First-principles data

alpha-gallium mononitride, Be-As pair (BeGa–AsN), charge 0, spin 1/2, about Cs symmetry, nucleus: Ga with 3 N at 1.92 to 1.93 Å and 1 As at 2.30 Å, 2.3 Å from the atom with the most spin by DD-PBE0 on HSE06 geometries (remark: the isotropic part lacks core polarization) → isotropic ⁶⁹Ga hyperfine coupling a -36.6 MHz, axial ⁶⁹Ga hyperfine coupling b (A∥ = a + 2b) 5.09 MHz
monoclinic zirconium oxide [P21/c, #14], Be-on-Zr substitution (BeZr), charge -1, spin 1/2, about C1 symmetry, nucleus: Zr with 7 O at 2.04 to 2.27 Å, 2.27 Å from the atom with the most spin by r2SCAN on HSE06 geometries (remark: this charge is never the stable one; the isotropic part lacks core polarization; in a test radical the isotropic part was over 25% off the all-electron value) → axial ⁹¹Zr hyperfine coupling b (A∥ = a + 2b) 0.52 MHz
bare Cu(111) surface, O atom (bonded to H and C; donating an H bond to O) of intact adsorbed 2,2,6,6-tetramethyl-3,5-heptanedione (enol), surface coverage 0.67 nm⁻² by PBEsol ΔSCF on r2SCAN+rVV10 geometries (remark: its lab check passed, but had no case like this) → core-level O 1s binding energy (from the Fermi level, calibrated to one measured line) 532.82 eV
bare Pt(111), C atom (bonded to 3 H and N; one of 4 alike) of intact adsorbed SiMe2(NMe2)2, coverage 0.94 per nm² by r2SCAN+rVV10 → shortest bond length C-H 1.09 Å, longest bond length C-H 1.10 Å, bond length C-N 1.49 Å, height above the adsorbate-free surface's top heavy atom 2.9 Å
GaAl7N8 [Cm, #8], vanadium-on-Al substitution, ordered alloy, 4-fold N-coordinated 4b site, mean host bond length 1.89 Å, pure-element chemical potentials by HSE06 (remark: a hybrid suits this metal reservoir poorly; not checked against measurements) → formation energy with Fermi level in mid gap 1.32 eV, most stable charge with Fermi level in mid gap 0.00 e, formation energy with Fermi level at valence band top (charge +2) -2.20 eV, formation energy with Fermi level at valence band top (charge +1) -0.94 eV, formation energy with Fermi level at valence band top (charge 0) 1.32 eV, formation energy with Fermi level at valence band top (charge -1) 5.94 eV
amorphous multicomponent oxide with In, Ga and Zn cations in a mole ratio of 2:3:1, In atom (bonded to 4 O and 1 H; to 5 O without the defect; 1.96 Å from the defect) at interstitial H (charge -1; as H on metal; nearest metals Ga at 1.6 Å, In at 2.0 Å, Zn at 3.0 Å, Ga at 3.1 Å and In at 3.5 Å) by r²SCAN (remark: such values missed their lab check, which had only other elements; a learned potential made the glass; usually not the lowest form at this charge; includes a lasting rearrangement of the glass) → quadrupole coupling C_Q of ¹¹⁵In 253 MHz, field-gradient asymmetry η 0.51
the reaction Ru(C6H6)(chd)* → Ru(chd)* + C6H6* on Al-terminated RuAl(100) precovered with 16.1 H per nm², 1.61 nm² cell, chd: 1,3-cyclohexadiene by harmonic transition-state theory on rev-vdW-DF2 (remark: this method missed its lab check on clean surfaces' barriers; DFT didn't follow the whole path; may be too fast, as any rise to the separated fragments isn't counted) → log10 of the forward rate constant in s⁻¹ (200 °C) -0.1, log10 of the forward rate constant in s⁻¹ (300 °C) 2.3, log10 of the forward rate constant in s⁻¹ (400 °C) 3.9
amorphous gallium-zinc oxide (1:1 Ga:Zn), Zn atom (bonded to 4 O at 1.91 to 2.08 Å) (the lower in coupling of 2 such), quenched structure 8, no defects by LAK on r2SCAN geometries (remark: such values missed their lab check; a learned potential made the glass) → quadrupole coupling C_Q of ⁶⁷Zn -21.2 MHz
amorphous In-Ga-Zn oxide (In:Ga:Zn = 10:1:1), In atom (bonded to 6 O at 2.08 to 2.26 Å), defect-free, quenched sample 5 by r2SCAN with semicore states (remark: such values missed their lab check, which had only other elements; a learned potential made the glass) → quadrupole coupling C_Q of ¹¹⁵In -193 MHz
hydroxylated h-La2O3(0001) (10.0 OH nm⁻²), band of the O-H stretch of weakly hydrogen-bonded OH bonded to three La (the higher in wavenumber of 2 such; 2 modes per cell) at the reacting site before the step O-H* + HfCl4 → O-HfCl3* + HCl, cell area 1.2 nm² by rev-vdW-DF2 (remark: such values missed their lab check in r2SCAN+rVV10; one of several forms of this termination) → harmonic wavenumber (intensity-weighted mean) 3654 cm-1
cleavage of the Si–Si bond in the Si cluster model SiF3-SiH(SiH3)2 by aqueous HF2⁻, 3 extra explicit H2O, [etchant] = 1 M, associative pathway by B3LYP-D4/C-PCM (remark: this method missed its lab check) → Gibbs energy rise at 25 °C (between the two points that set ωB97M-V's barrier) 67.6 kJ/mol
α-beryllium monoxide, vacancy-Li pair (VO–LiBe), lowest formation energy configuration for each q by DD-r2SCAN (remark: not checked against measurements) → lowest principal value of the elastic dipole (positive if it expands the crystal) (charge 0) 5.1 eV, middle principal value of the elastic dipole (positive if it expands the crystal) (charge 0) 6.3 eV, highest principal value of the elastic dipole (positive if it expands the crystal) (charge 0) 7.0 eV
amorphous indium-zinc oxide (2:1 In:Zn), In atom (bonded to 5 O at 2.04 to 2.25 Å), quenched structure 8, no defects by r2SCAN with semicore states (remark: such values missed their lab check, which had only other elements; a learned potential made the glass) → quadrupole coupling C_Q of ¹¹⁵In 238 MHz
N on O's site with added H near the interface of amorphous SiO2 on amorphous InGaZnO4 (model 2), depth in a-InGaZnO4 = 6.4 Å, relative to interface 1 by r²SCAN (remark: one site in one model; one charge is only metastable; the glass itself may hold the carrier; includes a wider rearrangement of the stack; an unsure charge correction; its depth differs with its charge; the same calculation in HSE06 missed its lab check) → transition level above valence band of amorphous InGaZnO4 (+6/+5) -0.09 eV
H-Si(111) surface with each top Si atom singly terminated, etch step (*Si)SiI3 + I2(g) → *SiI + SiI4(g) (I2 breaking the last Si-Si back bond; once the site has reacted with 2 HI), 1.15 nm² surface cell by HSE06-D3(BJ)//r2SCAN+rVV10 (remark: r2SCAN+rVV10 missed its lab check on barriers; a higher saddle may lie on the way; a lower path may exist; may include the relief of strain in an etched pit; other bonds change too; the etchant has already bound at the start; the saddle covers only part of the step; the saddle may be that of another motion) → reverse barrier (from an intermediate) 2.66 eV
Si–O bond cleavage in SiF3-OSiH3 (a cluster model of SiO2) by HF2⁻ in aqueous solution, 2 extra explicit H2O, [etchant] = 1 M, associative pathway by LC-ωPBE-D3(BJ)/SMD//B3LYP-D4 (remark: this method missed its lab check; the change with temperature is unreliable; rough, as its top isn't a saddle) → log10 of the Eyring rate per bond in s⁻¹ (80 °C, 1 mol/L of etchant) 7.0
4H-SiC(0001), with one OH on each top Si atom, ordered monolayer of the silanetriol C7H10O3Si (O-H* + R-Si(OH)3 → O-Si(OH)2R* + H2O, R = benzyl), 4.07 molecules per nm², 2 per cell by rev-vdW-DF2 (remark: not checked against measurements; on the hexagonally stacked one of this polytype's two terraces; the silanes aren't cross-linked) → reaction energy per molecule (from the uncoated surface and the gas, negative if favourable) -0.66 eV, reaction energy per area (from the uncoated surface and the gas, negative if favourable) -2.7 eV/nm²
substitutional Mn on the Cu site at the coincidence-site interface of Al-terminated θ-CuAl2(001) and N-terminated WC-structured TaN(0001), 1 solute per 1.08 nm², 3:15 surface unit cell match, twist angle 15°, TaN strain 0.1% and -3.7% by r²SCAN (remark: not checked against measurements; an idealized interface, with no sites tried inside the TaN; the fracture surfaces are metastable; the conductor would break within itself first) → free-surface segregation energy from a substitutional site in bulk CuAl2 (negative if bound) (solute on the CuAl2 fracture surface) -0.62 eV
(101) surface of α-cristobalite SiO2 with 4.9 Q³ silanols/nm², band of the O-H stretch of hydrogen-bonded OH bonded to Si (the higher in wavenumber of 2 such; one mode per cell) at the reacting site after the step Sn-O-H* + HfCl4 → Sn-O-HfCl3* + HCl (earlier: SnCl4 binds at O-H and loses Cl as HCl, then H2O replaces the grafted group's Cl with OH, releasing HCl (three times)), cell area 1.6 nm² by GGA-PBEsol (remark: such values missed their lab check in r2SCAN+rVV10; the product may have lower forms) → harmonic wavenumber 3439 cm-1
zincblende gallium monophosphide, vacancy-N pair (VP–NP), charge +1, C1 symmetry, local vibrational mode: the 2nd highest of 3 by PBEsol at r2SCAN's lattice → harmonic wavenumber (64-site cell, one k-point) 452 cm-1
Ru diffusion along the Σ3 (111)[1-10] symmetric tilt grain boundary in bcc Mo by GGA-PBEsol (remark: the same calculation in r2SCAN missed its lab check) → migration barrier of the Ru interstitial or interstitialcy (along [1-10]) 1.45 eV, migration barrier of the Ru interstitial or interstitialcy (along [11-2]) 1.45 eV
aqueous Si-O bond cleavage of Si(OH)3-OAl(OH)3⁻ (Al silicate cluster model) by OH⁻, 3 extra explicit H2O, [etchant] = 1 M, associative pathway by ωB97M-V/C-PCM//B3LYP-D4 (remark: this method missed its lab check; continuum solvation is poor at so high a charge; includes the metal's uptake of water; the metal may hold too few waters; forms with a further bridge, which can be much lower, were left out) → Gibbs energy of the product complex relative to the separated reactants (25 °C) 10.4 kJ/mol
wurtzite AlN(0001) sandwiched between short-circuited Ru(0001) electrodes, 8 cation planes thick, hcp Ru strained to fit the film, abrupt single-domain model, with 1/3 H added for each outermost cation at its top interface, polarized away from the top interface by RPBE on r2SCAN+rVV10 geometries (remark: not checked against measurements; sensitive to the k-mesh; sensitive to the k-mesh in the reference capacitor) → shift of the top interface's electron barrier from the stoichiometric interface's 0.05 eV
the aqueous cleavage of the Si-N bond of SiF3-NHBH2 (a cluster model of SiBN) by HF2⁻, 3 further explicit waters, etchant at 1 mol/L, associative path by DLPNO-CCSD(T)/CBS//B3LYP-D4 plus ωB97M-V/SMD solvation (remark: this method missed its lab check; ωB97M-V's Si-N barriers are far below those from measured etch rates) → Gibbs energy barrier at 25 °C (largest rise from the reactants or any minimum reached first) 47.9 kJ/mol, log10 of the Eyring rate per bond in s⁻¹ (25 °C, 1 mol/L of etchant) 4.4
CH3NC(CH3)O adsorbed on Co(0001) by r2SCAN+rVV10//rev-vdW-DF2 (remark: the same calculation in rev-vdW-DF2 missed its lab check) → formation energy (against CH4(g), NH3(g), H2O(g) and H2(g)) 2.39 eV
amorphous InGaZnO4 with 6.9 OH groups/nm², C atom (bonded to H and 2 C; C-C 1.41 to 1.42 Å) of intact adsorbed Pt(MeCp)Me3, surface coverage 0.86 nm⁻² by PBEsol ΔSCF on r2SCAN+rVV10 geometries (remark: not checked against measurements; one small patch, and a learned potential made the glass; the surface is metastable, as it has a lower form; partly dissociated, with a bond stretched by over 18%; a bond of the surface opens) → core-level C 1s binding-energy shift (relative to C bonded to H, 2 C and Pt in gaseous Pt(MeCp)Me3, 1.41, 1.43 and 2.33 Å from its heavy neighbours) -1.40 eV
surface reaction (CH3)3CNH2* → CH3C(CH2)(CH3)NH2* + H* over Ir(111) at a Me-amd coverage of 2.5 per nm², 1.61 nm² cell, Me-amd: N,N'-dimethylacetamidinate by harmonic transition-state theory on optB88-vdW//rev-vdW-DF2 (remark: the same calculation in rev-vdW-DF2 missed its lab check on clean surfaces' barriers; may be too fast, as any rise to the separated fragments isn't counted) → log10 of the forward rate constant in s⁻¹ (200 °C) 4.2, log10 of the forward rate constant in s⁻¹ (300 °C) 5.6, log10 of the forward rate constant in s⁻¹ (400 °C) 6.7
N vacancy near the Si3N4-on-Si(001) interface after H addition to the defect, depth in a-Si3N4 = 2.1 Å, relative to interface 1 by r²SCAN (remark: one site in one model; a metastable level in HSE06; the passivant doesn't stay bonded at the defect; the defect moves or rebonds away from this site; the same calculation in HSE06 missed its lab check) → transition level above valence band of Si (+2/+1) 0.61 eV
amorphous gallium-zinc oxide (1:2 Ga:Zn), O atom (neighbours Ga at 1.85 Å (which has 4 O), Zn at 1.90 Å (4 O), Zn at 1.97 Å (4 O); 3.88 Å from the defect) at interstitial H (charge -1; as H on metal; nearest metals Ga at 1.6 Å, Ga at 2.4 Å, Zn at 3.0 Å, Zn at 3.2 Å and Zn at 3.3 Å) by LAK ΔSCF on r2SCAN geometries (remark: not checked against measurements; a learned potential made the glass; usually not the lowest form at this charge; includes a lasting rearrangement of the glass; without the cell's charged background, about 0.2 eV higher per unit of positive charge) → core-level O 1s binding-energy shift (relative to its element's mean in the defect-free film) -0.37 eV
ZnO (wurtzite), Na content 8.33% and Sc content 8.33% of cation sites, unstressed, disorder represented by a single Zn40Na4Sc4O48 quasirandom cell by HSE06 (remark: the same calculation in r2SCAN+rVV10 missed its lab check) → optical permittivity perpendicular to c 3.58, optical permittivity along c 3.64
dipalladium silicide [P-62m, #189], Zr diffusion by exchange with a vacancy, Pd sublattice, paired with V_Pd, rich limits at the elemental references or the onset of spontaneous vacancy formation, other compounds not considered by RPBE on r2SCAN geometries (remark: the same calculation in r2SCAN missed its lab check; the whole cell distorts, so it may depend on the cell's size; diffusion in real samples may be far faster) → activation energy of diffusion with equilibrium vacancies (Pd-rich) 2.63 eV, activation energy of diffusion with equilibrium vacancies (Si-rich) 1.64 eV
amorphous multicomponent oxide with In, Ga and Zn cations in a mole ratio of 3:1:1, In atom (with a share of the trapped electrons; neighbours O at 2.13, 2.19, 2.21 and 2.24 Å; nearest metal In at 2.80 Å; 3.03 Å from the defect) at interstitial H (charge -1; as a hydroxyl; nearest metals Zn at 2.3 Å, In at 2.4 Å, In at 2.5 Å, In at 3.0 Å and In at 3.2 Å) by r²SCAN (remark: a learned potential made the glass; it may ionize in a larger cell; metals trap two of the electrons, and in HSE06 such forms are almost never as stable as charge +1) → gain of s electrons in the atom's sphere (relative to the same atom without the defect) 0.08